crystal; symmetry; theory; remark; energy relative to the composition-weighted average of Cs4HfZrI12 and Cs4HfZrBr12 in their R-3m forms [meV/atom]
Cs4HfZrIBr11; Cm, No. 8; DFT (r2SCAN); doubtful: it includes the strain energy of another functional's geometry; 3.164